Calculated properties

ordered ZrSnS1.5Se2.5 (space group P3m1) / DD-RSH-CAM / calculated largest spacing between adjacent energy levels near the Fermi level 1.199 eV / calculated energy gap between occupied and unoccupied states 1.199 eV
PtLaGe3(100) surface (space group P2/m), 8.5 Å film / r2SCAN / electron work function 4.19 eV
Ta4Mo2Zn3Ga (space group Amm2) / PET-OMAD-S (machine-learned potential) / V/N 15.4 Å3/atom
Ir2CoAl3 (space group P4/mmm), neutral Co-on-Ir antisite, 24-atom cell, from the pure elements / PBEsol / formation enthalpy 0.76 eV
In3AgTi4 (space group Fmmm) / HSE06 / DOS within ~0.4 eV of E_F 0.698 states/eV per atom
In2SiS3 (space group P-1) / HSE06 / calculated lowest direct bandgap 2.370 eV / reciprocal of the direction-averaged inverse hole effective mass 0.531 m_e
ZrGe3O8 (space group P2) / SCAN (remark: doubtful: it includes the strain energy of another functional's geometry) / ΔH_f -2.27 eV/atom
Rh3RuHf4(100) surface (space group I4/mmm), 4.5 Å film / r2SCAN / average nearest-neighbour interatomic distance 2.652 Å / film thickness measured between the outermost atomic centers 2.276 Å / separation of the closest pair of atoms 2.626 Å
TlNa2PS4 (space group I-42m), point defect P_Na^0, 32-atom cell, from the pure elements / r2SCAN+SOC (remark: doubtful: it includes the strain energy of another functional's geometry) / formation enthalpy 4.66 eV
ZnGeSe (space group P3m1) / r2SCAN / V/N 19.5 Å3/atom
IrY6O12 (space group R-3) / PBEsol / lattice parameter a 9.699 Å / c-axis lattice parameter 9.267 Å
WMnB4 (space group P2_1/m) / PBEsol+DMFT / max. long-lived d moment (PM state) 0.863 Bohr magnetons / max. d-shell μ_inst 2.175 Bohr magnetons / effective mass enhancement 1.741
PtIn2 (space group Fm-3m), Cr substituting for Pt, 1 in 8 / PBEsol / DOS within ~0.4 eV of E_F 0.431 states/eV per atom / near-E_F spin polarization -1.70 % / net spin magnetic moment per cell 3.338 Bohr magnetons / maximum spin magnetic moment on a single atom 3.243 Bohr magnetons
Mn2Ti3O8 (space group C2/m) / r2SCAN (remark: not the ground state) / volumetric mass density 4.334 g/cm³ / average nearest-neighbour interatomic distance 1.962 Å / lattice parameter a 10.53 Å / cell length b 5.971 Å / c-axis lattice parameter 4.989 Å / lattice angle β of the conventional cell 111.2 degrees
ScZrZn2, (010) film, about 14 Å thick ({110} on the underlying cubic axes), with Y for the outermost Sc / HSE06 / DOS within ~0.2 eV of E_F 0.540 states/eV per atom
double perovskite YbNaCs2Cl6 / PBEsol / lattice parameter a 10.58 Å [measured: a = 10.677 Å (elpasolite (cubic K2NaAlF6 type), powder X-ray diffraction)]